DFT results

| crystal | symmetry | case | functional | remark | result |
|---|---|---|---|---|---|
| InGaZnO4 quenched into the amorphous state at 3 K ps⁻¹ | - | Zn atom (bonded to 5 O; 3.26 Å from the defect) at interstitial H (charge -1; as a hydroxyl; nearest metals In at 2.5 Å, In at 2.5 Å, In at 2.7 Å, Zn at 2.8 Å and Zn at 2.8 Å) | HSE06 on r2SCAN geometries | such values missed their lab check; a learned potential made the glass; it may ionize in a larger cell; metals trap two of the electrons, and in HSE06 such forms are almost never as stable as charge +1; includes a lasting rearrangement of the glass | quadrupole coupling C_Q of ⁶⁷Zn -11.4 MHz |
| C54 TiSi2(001) / 4 atomic planes of hcp Ru(0001) / C54 TiSi2(001) junction | - | listed from the bottom up, matched at 1:3:1 surface cells, strained by up to 1.4%, close-packed rows parallel, with a the shortest axis and c the longest | LAK + Landauer transport | the same calculation in r2SCAN missed its lab check on sharp joins of pure metals; an idealized interface | specific resistance 2.16 fΩ m²; mean electron reflection probability 54.2 %; Landauer conductance per area 0.2508 ×10¹⁵ S/m² |
| the reaction Ir(CH2CHCH2)* + H* → Ir* + CH3CHCH2* on Al/Ir-terminated IrAl(110) | - | - | harmonic transition-state theory on RPBE//rev-vdW-DF2 | a much lower path may exist | log10 of the forward rate constant in s⁻¹ (200 °C, per site at unit coverages) -5.1; log10 of the forward rate constant in s⁻¹ (300 °C, per site at unit coverages) -2.1; log10 of the forward rate constant in s⁻¹ (400 °C, per site at unit coverages) 0.0; log10 of the backward rate constant in s⁻¹ (300 °C, per site at unit coverages) 7.4 |
| gas-phase ion-pair formation e⁻ + Hdmamp → CH2NMe2⁺ + (CH3)2COH⁻ + e⁻ | - | parent molecule: 1-dimethylamino-2-methyl-2-propanol | B2GP-PLYP-D3(BJ)//ωB97X-D3(BJ) | not checked against measurements | thermochemical threshold energy at 0 K 8.71 eV |
| isolated Cr⁰–Y⁰ atom pair | - | lowest electronic state found, head-on collision, by centre-of-mass energy | scalar-relativistic LDA | not checked against measurements | distance of closest approach (at 1000 eV) 0.577 Å; distance of closest approach (at 3000 eV) 0.3981 Å |
| amorphous indium-gallium oxide (1:5 In:Ga) | - | O atom (bonded to 3 Ga at 1.86 to 1.95 Å), defect-free, quenched sample 1 | DFT-r2SCAN | such values missed their lab check; a learned potential made the glass | quadrupole coupling C_Q of ¹⁷O 6.15 MHz; field-gradient asymmetry η 0.40 |
| gas-phase dissociative electron attachment e⁻ + Al(nPr)Cl → Al(nPr) + Cl⁻ | - | - | ωB97M-V//ωB97X-D3(BJ) | not checked against measurements | thermochemical threshold energy at 0 K 0.02 eV |
| interstitial O at the Σ5 (310)[001] symmetric tilt grain boundary in CsCl-type RhAl | - | one solute atom per 0.84 nm² | RPBE | not checked against measurements | segregation energy from an interstitial site in bulk RhAl (negative if bound) (most stable site) -2.69 eV |
| an isolated pair of neutral C and Hg atoms | - | lowest electronic state found | scalar-relativistic r2SCAN | - | energy of the next electron configuration found above the lowest (0.45 Å apart) 0.54 eV; energy of the next electron configuration found above the lowest (1 Å apart) 0.97 eV; energy of the next electron configuration found above the lowest (1.1 Å apart) 0.97 eV |
| Pt2Al3 | P-3m1 | off-center C on Al's site, the 1a Al site | DFT-r2SCAN | - | relaxation volume (180-site supercell) -5.3 Å³; distance from the defect atom to the nearest Pt atom 2.09 Å; displacement of the C defect atom from the center of its site 0.83 Å; Bader charge of the C defect atom -0.48 e |
| uncharged aqueous species [TaF5(H2O)2] | - | capped octahedral, singlet | B3LYP-D4/C-PCM with no outer waters | - | shortest bond length from Ta to F 1.920 Å; longest bond length from Ta to F 1.946 Å; shortest bond length from Ta to water 2.252 Å; longest bond length from Ta to water 2.257 Å |
| freestanding HfO2 membrane with (110) faces and 8 cation layers, derived from the monoclinic P21/c polymorph | - | with 1 × (3 O replaced by 2 N) on each face per 38 Å² cell | r2SCAN+rVV10 | not checked against measurements | mean bond length in cation layer 1 (counted from the surface, mean of both faces) 2.062 Å; mean bond length in cation layer 2 (counted from the surface, mean of both faces) 2.138 Å; mean bond length in cation layer 3 (counted from the surface, mean of both faces) 2.131 Å; mean bond length in cation layer 4 (counted from the surface, mean of both faces) 2.123 Å |
| Ru2La5 | C2/c | r2SCAN structure, axes b < c < a | DFT-r2SCAN | - | mean Fermi velocity 2.33 ×10⁵ m/s |
| amorphous In-Ga-Zn oxide (In:Ga:Zn = 2:1:1) | - | Zn atom (neighbours O at 1.92, 1.96, 2.05 and 2.16 Å; nearest metal In at 3.02 Å), defect-free, quenched sample 2 | HSE06 ΔSCF on r2SCAN geometries | not checked against measurements; a learned potential made the glass | core-level Zn 2p binding-energy shift (relative to its element's mean in the defect-free film) 0.11 eV |
| CoAl(001)/BaTiO3(001)/CoAl(001) capacitor (P4mm film, Co-terminated electrodes) under short-circuit boundary conditions | - | 16 cation planes thick, ending in TiO2 below and BaO above, CsCl-type CoAl strained to fit the film, abrupt single-domain model | r2SCAN+rVV10 | not checked against measurements; carriers spilled into the film in r2SCAN+rVV10, so barriers and fields reflect a pinned band edge, not the interface; sensitive to spin | difference between the polarities in the two interfaces' mean electron barrier (polarized up minus down) -0.10 eV |
| single Ru adatom at a B step (with a triangular microfacet) of Ru(0001), with Mg in every third edge site | - | - | transition-state theory on PBEsol | the same calculation in r2SCAN+rVV10 missed its lab check on barriers; the adatom is metastable, as it's lower once it enters or rearranges the surface; functionals disagree on its spin; the added element's arrangement is assumed | rate per path of descending the step by a hop (25 °C) 0.00013 s⁻¹; rate per path of descending the step by a hop (100 °C) 0.25 s⁻¹; rate per path of descending the step by a hop (250 °C) 1400 s⁻¹; rate per path of descending the step by a hop (400 °C) 170000 s⁻¹ |
| IrCl(OH) → Ir(OH) + Cl (gas phase) | - | - | r2SCAN-D4//ωB97X-D3(BJ) | not checked against measurements | bond dissociation energy at 0 K 4.20 eV |
| gaseous Cu(acac)(PH3) | - | name: (acetylacetonato)(phosphine)copper | binary-encounter-Bethe (BEB) theory on Hartree-Fock orbitals with an ωB97M-V threshold | not checked against measurements; its ionization threshold is unsure; Hartree-Fock's electronic state may differ from DFT's | total electron-impact ionization cross section at 50 eV 18.3 Å²; total electron-impact ionization cross section at 70 eV 20.2 Å²; total electron-impact ionization cross section at 100 eV 20.4 Å²; total electron-impact ionization cross section at 200 eV 17.5 Å²; total electron-impact ionization cross section at 500 eV 11.0 Å²; total electron-impact ionization cross section at 1000 eV 6.94 Å² |
| CH3-functionalized a-SiO2 with 4.1 Si-CH3 sites per nm² | - | N atom (in a molecule with no bond to the surface; bonded to 2 C and Zr; one of 4 alike) of intact adsorbed Zr(NMe2)4, coverage 0.69 per nm² | r2SCAN on r2SCAN+rVV10 geometries | one small patch, and a learned potential made the glass | Bader charge of N (ground state) -1.31 e; Bader charge of N (with the core hole, counting its charge) -1.21 e; adsorbate's gain of Bader electrons with the core hole (which overstates the charge transfer) 0.04; range of the initial-state N 1s shifts over the like atoms (highest less lowest) 0.20 eV |
| hydroxylated α-Al2O3(0001) surface with 15.3 bridging OH groups per nm² | - | Al atom (in C2H6AlO; bonded to O and C, and to 2 O of the surface) of the adsorbed product of the step O-AlEt2* + H2O → O-AlEt(OH)* + C2H6 (earlier: AlEt3 monomer binds at O-H and loses Et as C2H6), coverage 0.73 per nm² | HSE06 ΔSCF on r2SCAN+rVV10 geometries | its lab check passed, but had no case like this; the product may have lower forms | core-level Al 2p3/2 binding-energy shift (relative to the substrate's own line) 0.05 eV |
| the aqueous equilibrium [Ce(H2O)8]³⁺ + C2H4O7P2⁴⁻ ⇌ [Ce(C2H5O7P2)(OH)(H2O)5]⁻ + 2 H2O | - | ligand, in any protonation state: 1-hydroxyethane-1,1-diphosphonate | LC-ωPBE-D3(BJ)/SMD//B3LYP-D4 with no outer waters | the same calculation in ωB97M-V/SMD missed its lab check; the method's mean absolute error on like measurements is 8.8 log units | log10 of the binding constant at 25 °C 28.7 |
| gaseous Ru(OMe)⁻ | - | quintet, anion of: methoxoruthenium | ωB97X-D3(BJ) | a ground state's spin is unsure | Ru-O distance 2.005 Å |
| V_O defect in the interface region of GeO2 on Ge(001) | - | 4.9 Å into the amorphous GeO2 from interface 2, at a site bonded to 2 Ge | DFT-HSE06 | one site in one model; shallow levels aren't counted | stable charge across the gap of Ge 0.00 e |
| V_O near an interface of Hf0.5Zr0.5O2/SiO2/Si(001) | - | 2.8 Å into the amorphous Hf0.5Zr0.5O2 from interface 3, the second interface of SiO2 with Hf0.5Zr0.5O2, at a site bonded to 1 Hf + 3 Zr, Fermi level at the VBM of Si, against O2 molecules | DFT-r2SCAN | one site in one model; the defect moves or rebonds away from this site; a lower structure may be missing; not checked against measurements | formation energy (charge +2) 5.47 eV |